First-principles data

Ti2NbW3Al10 in #99 by PET-MAD-S 1.6 (machine-learned potential) → formation energy from the elements -0.2 eV atom⁻¹
MnPdNi6 in #123 by PET-OMat-S (machine-learned potential) (remark: without LO-TO splitting) → maximum zone-center phonon frequency (no LO-TO splitting) 272 1/cm
SnGe3 in R3m by LAK → electronic DOS in a window of about ±0.2 eV centered on the Fermi energy 0.019 states/eV per atom
4H-SiC, input structure: variant 2 in space group P63mc by PBEsol → relative energy vs. the P3m1 polymorph -0.36 meV per atom